DFT results

## Ba3Ti2SnO9 (P4/mmm), at 8 GPa
DFT (PBEsol) results
remark: doubtful
hole mass (harmonic mean over directions): 1.325 m_e

## GaAlSb2 (Cm, #8), uniaxially strained by +3.6% along [100], zero transverse strain
DFT (PBEsol) results
hole mass (harmonic mean over directions): 0.095 m_e
energy relative to the unstrained cell: 11.22 meV/atom
uniaxial stress, positive in tension: 3.424 GPa

## Bi2GaInS6 (P-6m2, #187), uniaxially strained by +3% along [0001], zero transverse strain
DFT (PBEsol) results
hole mass (harmonic mean over directions): 0.672 m_e
energy relative to the unstrained cell: 5.931 meV/atom
uniaxial stress, positive in tension: 2.649 GPa

## GeBi4Te7 (P-3m1, #164), under 2 GPa
DFT-LDA results
hole mass (harmonic mean over directions): 0.048 m_e